crystal & space group & system & method & remark & surface energy σ [J/m^2] \\
\hline
V-phase Ni$_{4}$Nb$_{4}$Si$_{7}$(2 1 1) slab & - & treated as non-magnetic & r2SCAN & - & 2.0 \\
Ga$_{2}$SiS(1 0 1) slab & I$\bar{4}$2d, No. 122 & - & r2SCAN & - & 0.8 \\
Bi$_{4}$CaS$_{7}$(0 1 0) slab & Cm, No. 8 & - & r2SCAN+rVV10 & - & 0.7 \\
Sn$_{2}$Zn$_{2}$SbAs$_{3}$(4 0 $\bar{1}$) slab & C2, No. 5 & - & r2SCAN+rVV10 & - & 0.8 \\
HgMg$_{3}$O$_{4}$(2 1 0) slab & Pmn2$_{1}$, No. 31 & - & r2SCAN+rVV10 & - & 1.3 \\
ZnCd$_{2}$Te$_{3}$(1 3 2) slab & Imm2, No. 44 & - & r2SCAN+rVV10 & - & 0.4 \\
CuZr$_{2}$Si$_{2}$(1 0 1) slab & C2/m, No. 12 & - & r2SCAN & - & 2.0 \\
SrMg5Sb4 & P-3m1 & (10-12) surface & r2SCAN+rVV10 & - & 0.5 \\
ZrGeTe3 & Pnma & (001) surface & r2SCAN & - & 0.0 \\
NaSb & P21/c & (100) surface & r2SCAN & - & 0.2 \\
GaCdAgTe$_{3}$(1 0 6) slab & I$\bar{4}$2d, No. 122 & - & r2SCAN & - & 0.3 \\
LiSrCu & Pnma & (112) surface & r2SCAN & - & 0.6 \\
Cr$_{5}$B$_{3}$(1 0 1) slab & I4/mcm, No. 140 & treated as non-magnetic & r2SCAN & - & 3.8 \\
RuCoMn$_{6}$(2 2 1) slab & Cmmm, No. 65 & - & r2SCAN & - & 2.0 \\
LaOS(3 1 1) slab & Cmce, No. 64 & - & r2SCAN & - & 0.7 \\
SnZnCuAgTe$_{4}$(1 1 4) slab & I$\bar{4}$, No. 82 & - & r2SCAN+rVV10 & may be polar & 0.5 \\